ωB97M-V//PBE0-D3(BJ) gives the gas-phase reaction Pt(MeCp)Me3 → PtMe3 + MeCp (remark: not checked against measurements) a bond dissociation enthalpy at 298 K of 304.5 kJ/mol, a Gibbs energy change on reaction at 298 K and 1 bar of 239 kJ/mol, a Gibbs energy change on reaction at 500 K and 1 bar of 194 kJ/mol and a Gibbs energy change on reaction at 700 K and 1 bar of 150 kJ/mol.
HSE06 gives Rh<sub>7</sub>B<sub>3</sub> [P6<sub>3</sub>mc] (r2SCAN structure) a Sharvin conductance per unit area through the (0001) plane of 0.465 ×10¹⁵ S/m², a Sharvin conductance per unit area through the (10-10) plane of 0.506 ×10¹⁵ S/m², a Sharvin conductance per unit area through the (11-20) plane of 0.503 ×10¹⁵ S/m² and a Sharvin conductance per unit area through the (10-11) plane of 0.514 ×10¹⁵ S/m².
scalar-relativistic CCSD(T) gives an isolated Ge⁰–Ir⁰ atom pair (lowest electronic state found, relative to the separate atoms) (remark: not checked against measurements; lacks spin-orbit coupling, which matters here) an energy relative to the separated atoms at R = 1 Å of 189.3 eV, an energy relative to the separated atoms at R = 1.1 Å of 118.1 eV, an energy relative to the separated atoms at R = 1.2 Å of 72.64 eV, an energy relative to the separated atoms at R = 1.3 Å of 43.92 eV, an energy relative to the separated atoms at R = 1.4 Å of 25.66 eV and an energy relative to the separated atoms at R = 1.5 Å of 14.00 eV.
HSE06//r2SCAN+rVV10 gives the removal of one surface atom as GeBr2(g) on initially clean Ge(100)-p(2×2) with buckled dimers after adsorption of 7.8 Br atoms per nm² (1.28 nm² cell) (remark: not checked against measurements; a rebuilt layer, which a real surface needn't reach; an upper bound) a ΔE<sub>rem</sub> (minimum over sites found, any ligands supplied by the surface) of 0.34 eV.
r2SCAN+rVV10 gives the reaction [C2F3O2]* + HfCp(NMe2)3 → NMe2* + [C2F3O2]Hf(C5H5)(NMe2)2* (HfCp(NMe2)3 = (cyclopentadienyl)tris(dimethylamido)hafnium) at a full inhibitor layer of CF3COOH (bound by CF3COOH + OH* → C2O2F3* + H2O; 4.2 per nm²) on amorphous HfO2 with 6.7 OH per nm² (1.19 nm² cell) (remark: not checked against measurements; one patch of a glass that a learned potential made) a ΔE<sub>rxn</sub> (separated reactants → adsorbed products) of -0.31 eV.
r2SCAN gives the 12 O atoms (those within 4 Å of the defect) at interstitial H (charge -1; as H on metal; nearest metals Zn at 1.8 Å, In at 1.9 Å, Zn at 2.7 Å, Ga at 2.7 Å and In at 2.8 Å) in underdense amorphous InGaZnO<sub>4</sub> of density 5.24 g/cm³ (remark: not checked against measurements; a learned potential made the glass; usually not the lowest form at this charge; includes a lasting rearrangement of the glass; without the cell's charged background, about 0.2 eV higher per unit of positive charge) a mean initial-state ΔE<sub>B</sub>(O 1s) relative to the same atoms with no defect of -0.10 eV.
LAK on r2SCAN geometries gives a Zn atom (bonded to 4 O at 1.92 to 2.02 Å) in amorphous InGaZnO_x (In/Ga/Zn molar ratio 3/1/2) (defect-free, quenched sample 1) (remark: such values missed their lab check; a learned potential made the glass; the sign means little, as η is near 1) a nuclear quadrupole coupling constant C_Q of ⁶⁷Zn of -11.3 MHz.
r2SCAN molecular dynamics predicts that the recoil ejection of O from the surface of α-cristobalite SiO2(101) with 4.9 F per nm² (kick along the outward normal to the O atom, which has 2 O-Si bonds to the surface and lies 1.42 Å below the highest atom, 1.63 nm² cell at 0 K, one trajectory after a recoil of 11.92 eV) has a largest force drawing O back toward the surface of 8.08 eV/Å, an upward displacement of the O atom at maximum force of 0.98 Å, a θ<sub>exit</sub> (from the surface normal, as the O comes clear) of 37 °, a parallel kinetic energy E<sub>∥</sub> of O on clearing the surface of 0.09 eV, a kinetic energy E<sub>k</sub> of the slab as the oxygen atom comes free of the surface of 1.77 eV and a largest displacement of any substrate atom when the oxygen atom breaks free of the surface of 1.15 Å.
r2SCAN+rVV10//rev-vdW-DF2 predicts that the reaction CH3NH* → CH3N* + H* on Si/Ti-terminated C54-TiSi2(131) (axes a < b < c) (remark: the same calculation in rev-vdW-DF2 missed its lab check) has a forward activation barrier from the adsorbed reactant of 1.07 eV.
HSE06 predicts that the point defect C<sub>B</sub> in BN [F-43m] (charge -1, C relaxed off the site) has a distance r(C–N) to the 4th nearest N (counting atoms neighbouring C or its site before relaxation) of 2.34 Å and a C–N stretching force constant for the 4th nearest N among the neighbors of C and of its initial site of 1.3 eV/Å².
PBEsol on HSE06 geometries gives a vacancy of C next to a vacancy of Si in 4H-SiC [P63mc] (4H polytype, charge -1, spin 1/2, on the quasi-cubic site of C and the quasi-cubic site of Si, about Cs symmetry, nucleus: Si with 4 C at 1.78 to 1.91 Å, 3.69 Å from the atom with the most spin, mean of 2 alike) (remark: a mean over unlike nuclei or directions) a Voronoi spin population of the atom of 0.001 electrons.
PBEsol gives vacancy-compensated Nd-doped Pca2₁ HfO<sub>2</sub>, Nd on 6.25% of cation sites and vacancies on 1.56% of O sites ((001) film at -2% biaxial strain, one quasi-random Hf30Nd2O63 cell, single domain, axis 1 the long one and 3 along the polarization as counted from fluorite) (remark: not checked against measurements) a stiffness coefficient C44 of 88 GPa, a stiffness coefficient C55 of 89 GPa and a stiffness coefficient C66 of 130 GPa.
ωB97M-V//ωB97X-D3(BJ) predicts that the electron-induced heterolysis Sc(SH)<sub>3</sub> → Sc(SH)<sub>2</sub>⁺ + SH⁻ in the gas phase (remark: not checked against measurements) has a 0 K thermochemical threshold energy of 8.37 eV.
r2SCAN+rVV10 gives anatase TiO<sub>2</sub> co-doped with 2 Sc on Ti and 2 Cl on O sites per 8 formula units (lowest arrangement found, stress-free, space group P1, the ideal anatase cell's axes a ≤ b) (remark: this method missed its lab check) a wavenumber of the soft transverse optical phonon polarised along a of 66 cm^-1, a frequency of the b-polarised soft phonon of 147 cm^-1, a soft-mode frequency along the c axis of 318 cm^-1, a soft-mode fraction of the ionic dielectric constant along a of 0.13, a soft-mode fraction of the ionic dielectric constant along b of 0.27 and a ratio of the soft-mode dielectric strength to the ionic permittivity along c of 0.21.
LAK on r2SCAN geometries gives an In atom (neighbours O at 2.03, 2.08 and 2.13 Å; nearest metal Zn at 2.66 Å; 3.22 Å from the defect) with the most spin in its sphere at an O vacancy holding one H (charge 0; as H on metal; the missing O was bonded to 3 Zn; nearest metals Zn at 1.6 Å, Zn at 1.7 Å, Zn at 2.8 Å, Zn at 3.1 Å and In at 3.2 Å) in amorphous ternary oxide containing indium and zinc in a mole ratio of 1 to 2 (remark: not checked against measurements; a learned potential made the glass; the isotropic part lacks core polarization; this form is never the stable one in HSE06) a ¹¹⁵In Fermi contact hyperfine coupling of 1801 MHz, a principal hyperfine parameter A<sub>ii</sub> of ¹¹⁵In (smallest in magnitude) of 1700 MHz, a principal hyperfine parameter A<sub>ii</sub> of ¹¹⁵In (second largest in magnitude) of 1701 MHz and a ¹¹⁵In hyperfine interaction along the principal axis of strongest coupling of 2001 MHz.
LDA predicts that wurtzite GaN co-doped with Mg (4.17% of cation sites) and Ta (2.08% of cation sites) (stress-free, one quasi-random Ga45Mg2TaN48 cell) (remark: not checked against measurements) has an electromechanical coupling factor kt² of 2.1 %.
transition-state theory on RPBE//r2SCAN+rVV10 gives the reaction AsH3(g) → AsH2* + H* (dissociative adsorption) at the two atoms of the upper terrace's last dimer (bare Si and bare Si) on clean vicinal Si(001)-2×1 with rebonded SB steps (4.73 nm² cell) (remark: r2SCAN+rVV10 missed its lab check on barriers; the steps were kept buckled, though a level form with spins is lower in some methods) a log10 of the number of barrier crossings per second per free site from the gas at 1 Torr, 400 °C of 1.0, a log10 of the number of barrier crossings per second per free site from the gas at 1 Torr, 600 °C of 1.4, a log10 of the number of barrier crossings per second per free site from the gas at 1 Torr, 800 °C of 1.7, a log10 of the number of barrier crossings per second per free site from the gas at 1 Torr, 1000 °C of 1.9, a log10 of the rate coefficient in s⁻¹ for crossing the barrier out of the adsorbed state at 400 °C of 9.4 and a log10 of the rate coefficient in s⁻¹ for crossing the barrier out of the adsorbed state at 600 °C of 10.2.
B2GP-PLYP-D3(BJ)//ωB97X-D3(BJ) predicts that the gas-phase dissociative electron attachment e⁻ + GaCl2(OPh) → GaCl2⁻ + OPh (remark: not checked against measurements; spin-contaminated) has a 0 K thermochemical threshold energy of 0.14 eV.
r2SCAN-D4/SMD//B3LYP-D4 gives the aqueous cleavage of the Si-O bond of SiF3-OSi(OH)2F (a cluster model of SiO2) by HF with H3O⁺ (3 further explicit waters, etchant at 1 mol/L, its parts already together, an alternative to the lowest path found, associative path) (remark: this method missed its lab check) a Gibbs free energy barrier at 25 °C (largest rise from the reactants or any preceding minimum) of 40.9 kJ/mol.
r2SCAN ΔSCF on HSE06 geometries predicts that a Si atom (bonded to 1 O at 1.64 Å, 1 H at 1.65 Å and 2 Si at 2.33 to 2.35 Å; bonded to the added H; 2.8 Å into the Si from the interface) at an O vacancy with added H (charge +1; 1.3 Å into the Si from the interface) in a stack of SiO<sub>2</sub>/Si(001) stack (structure 2) (remark: atoms' shifts narrowly missed their lab check; one small model of the interface; the frozen core made Si's shifts 12% too large in test molecules) has a Si 2p CLS vs. the average BE inside defect-free Si of 2.01 eV.
r2SCAN-D4//ωB97X-D3(BJ) predicts that the gas-phase dissociative ionization e⁻ + Mo(NtBu)(NMe2) → Mo(NMe2) + NtBu⁺ (rearranged) + 2 e⁻ (remark: not checked against measurements) has a 0 K thermochemical threshold energy of 10.52 eV.
r2SCAN+rVV10 on rescaled rev-vdW-DF2 geometries predicts that inward diffusion of C at the Rh(100) surface (1.7 C atoms/nm², from its most stable site up to 2.15 Å deep to that 2.15 to 4.3 Å deep) has an effective barrier for the overall process, ZPE not included of 1.78 eV.
HSE06 predicts that the point defect B<sub>i</sub> in rutile TiO<sub>2</sub> (remark: a lower state may be missing; this method missed its lab check on levels) has a luminescence band width at 300 K for capture of a hole by the defect with charge +2 of 0.70 eV.
HSE06 predicts that Si-doped t-ZrO<sub>2</sub> (P42/nmc) at 6.25% of cation sites, with dopants filling successive neighbouring cation planes perpendicular to the polar-phase c axis (stress-free, Zr30Si2O64 cell) (remark: not checked against measurements; the tetragonal cell is distorted, and is tetragonal only on average) has a shortest pseudocubic lattice parameter of 5.055 Å, an intermediate pseudocubic lattice parameter of 5.067 Å and a largest pseudocubic lattice parameter of 5.211 Å.
r2SCAN-D4//ωB97X-D3(BJ) predicts that the gas-phase dissociative ionization e⁻ + WSCl4 → WCl4⁺ + S + 2 e⁻ (remark: not checked against measurements) has a 0 K thermochemical threshold energy of 12.23 eV.
detailed balance with unit sticking on RPBE//rev-vdW-DF2 gives SiF<sub>2</sub> on the Si-terminated PtSi(011) surface (axes b < a < c) (remark: the same calculation in rev-vdW-DF2 missed its lab check on binding energies) a log10(k<sub>des</sub>/s⁻¹) at 200 °C of 2.5, a log10(k<sub>des</sub>/s⁻¹) at 300 °C of 5.0 and a log10(k<sub>des</sub>/s⁻¹) at 400 °C of 6.7.
harmonic transition-state theory on rev-vdW-DF2 predicts that formation of cyclo[CH<sub>2</sub>CH<sub>2</sub>CH<sub>2</sub>CH<sub>2</sub>CH<sub>2</sub>CH<sub>2</sub>CHCH]* and H* from cyclo[CH<sub>2</sub>CH<sub>2</sub>CH<sub>2</sub>CH<sub>2</sub>CH<sub>2</sub>CH<sub>2</sub>CH<sub>2</sub>CH]* on the Ir(211) facet (remark: this method missed its lab check on barriers) has a log10 of the forward rate constant in s⁻¹ at 200 °C of 10.6, a log10 of the forward rate constant in s⁻¹ at 300 °C of 11.1, a log10 of the forward rate constant in s⁻¹ at 400 °C of 11.4 and a log10 of the reverse rate coefficient in s⁻¹ per surface site at 300 °C, for unit coverages of the reacting species of 2.7.
rev-vdW-DF2 gives the step Si<sub>2</sub>H<sub>6</sub>* + F* → SiH<sub>3</sub>SiH<sub>2</sub>* + HF* on Mo(110) with a preadsorbed F coverage of 10.7 nm⁻² (1.12 nm² cell) (remark: the layer has a lower arrangement that the search missed; the layer rearranges into a higher form than its reference, and a lower one may exist) a length of the breaking Si-H bond in the transition state of 2.02 Å, a length of the forming H-F bond in the transition state of 1.16 Å, a modulus of the imaginary harmonic frequency of the transition structure on a rigid slab of 792 cm^-1, a net atomic Bader charges summed over the adsorbate in the transition state of -0.39 e and a ZPE difference between transition state and initial state of -0.08 eV.
r2SCAN with HSE06 band edges gives the point defect Co<sub>i</sub> in B20 RuSi (remark: an unsure finite-size correction; a lower state may be missing; a charge may not be stable; this method missed its lab check on levels) a no-phonon line energy for hole trapping by the defect in charge state 0 of 0.48 eV, a relaxation energy for hole capture in charge state 0 of 0.05 eV and a luminescence band width at 300 K for capture of a hole by the defect with charge 0 of 0.12 eV.
r2SCAN predicts that Cr replacing Ti at the metal-centered coherent twin boundary (cations on the twin plane), (111), in TiN [Fm-3m] has a μ(Cr) at the nearest site to the fault plane of 1.72 μ_B and a magnetic moment of the chromium atom at a site remote from the fault plane of 2.33 μ_B.
rev-vdW-DF2 predicts that the reaction CH3C(C)NC* → CH3CC* + CN* on Ni(111) has a length of the breaking N-C bond in the transition state of 2.01 Å, a modulus of the imaginary harmonic frequency of the transition structure on a rigid slab of 417 cm^-1, a net atomic Bader charges summed over the adsorbate in the transition state of -0.95 e and a ZPE difference between transition state and initial state of -0.07 eV.
PBEsol predicts that randomly distributed Al vacancies in RuAl [Pm-3m] (2.8 per 100 lattice sites, or 6% of the Al sites) has a crystal density of 8.06 g cm⁻³ and a volume change relative to the perfect crystal with the same number of lattice sites (uncertainty at least 0.5 percentage points) of -1.2 %.